Calculated properties

formula; space group; system; theory; result
tetragonal intermetallic Nb5Cr4Fe; P4/mmm; (1 1 0)-oriented surface, 8.6 Å thin film; r²SCAN; "average distance from each atom to its closest neighbor 2.642 Å; film thickness measured between the outermost atomic centers 6.692 Å; minimum nearest-neighbour distance 2.559 Å"
Ba2Ga7Sn; C222; Cu substituting for Ga (site 3 of 5), 1 in 21; PBEsol; DOS near EF (about ±0.4 eV) 0.276 states/eV per atom
trigonal CN2Nb2V; P3m1; neutral N_i, 48-atom supercell, referenced to the pure elements; r²SCAN; E_form 3.24 eV
monoclinic AsNbSe5; P21/m; -; rVV10; "DOS near EF (about ±0.4 eV) 0.315 states/eV per atom; G_VRH 19.96 GPa; Hill-averaged Young's modulus 50.52 GPa; Poisson's ratio (Voigt–Reuss–Hill average) 0.266"